| Crystal | Case | Functional | Remark | Mean length of the Ca atom's bonds to the host (in the fourth atomic layer) [Å] |
|---|---|---|---|---|
| GaN(0001̄):H | neutral Ca atom on Ga's site, fractional H surface coverage 0.75, slab supercell with 1.05 nm² surface area per side | r2SCAN+rVV10 | includes a rearrangement of the surface; the polar slab has an unscreened field | 2.37 |